DFT results

Q: What does r2SCAN give for hexagonal PrH3O3?
A: The largest spin moment on one atom is 1.840 μB.

Task: estimate the LDA result for NbTa3Li2Na2O12 (space group R3, no. 146).
Answer: energy of formation -2.9 eV/atom